First-principles data

Q: What does PBEsol give for perovskite SrHfO3 with 2 Bi for Sr and 1 Sr vacancy in 8 formula units (lowest arrangement found, stress-free, space group Pm) (remark: not checked against measurements)?
A: The lowest zone-center optical phonon frequency of the 39-atom cell without LO-TO splitting is 46 1/cm and the highest Γ-point optical phonon frequency (39-atom cell, without LO-TO splitting) is 821 1/cm.

Q: What does PBEsol give for Ruddlesden-Popper Sr5Ti4O13 with 1 Hf for Ti in 2 formula units (stress-free, space group P1) (remark: not checked against measurements)?
A: The lowest zone-center optical phonon frequency of the 44-atom cell without LO-TO splitting is 31 1/cm and the highest Γ-point optical phonon frequency (44-atom cell, without LO-TO splitting) is 829 1/cm.

Q: What does PBEsol give for the 8-formula-unit PbTiO3 perovskite supercell with 6 Zr substituted for Ti (one quasi-random cell, stress-free, space group Cc) (remark: not checked against measurements)?
A: The lowest zone-center optical phonon frequency of the 40-atom cell without LO-TO splitting is 35 1/cm and the highest Γ-point optical phonon frequency (40-atom cell, without LO-TO splitting) is 780 1/cm.

Q: What does PBEsol give for anatase TiO2 with 1 In for Ti and 1 Sb for Ti in 16 formula units (lowest arrangement found, stress-free, space group P1) (remark: not checked against measurements)?
A: The lowest zone-center optical phonon frequency of the 48-atom cell without LO-TO splitting is 57 1/cm and the highest Γ-point optical phonon frequency (48-atom cell, without LO-TO splitting) is 823 1/cm.

Task: estimate the PBEsol result for perovskite BaZrO3 with 1 Mg for Zr and 2 Nb for Zr in 8 formula units (lowest arrangement found, stress-free, space group P4/m) (remark: not checked against measurements).
Answer: lowest zone-center optical phonon frequency of the 40-atom cell without LO-TO splitting 45 1/cm and highest Γ-point optical phonon frequency (40-atom cell, without LO-TO splitting) 802 1/cm

Task: estimate the PBEsol result for rock-salt MgO with 2 Nb for Mg and 6 Li for Mg in 16 formula units (lowest arrangement found, stress-free, space group Fmmm) (remark: not checked against measurements).
Answer: lowest zone-center optical phonon frequency of the 32-atom cell without LO-TO splitting 137 1/cm and highest Γ-point optical phonon frequency (32-atom cell, without LO-TO splitting) 763 1/cm

Q: What does PBEsol give for the 8-formula-unit BaZrO3 perovskite supercell with 1 Si substituted for Zr (stress-free, space group P1) (remark: not checked against measurements; its symmetry isn't settled)?
A: The lowest zone-center optical phonon frequency of the 40-atom cell without LO-TO splitting is 24 1/cm and the highest Γ-point optical phonon frequency (40-atom cell, without LO-TO splitting) is 815 1/cm.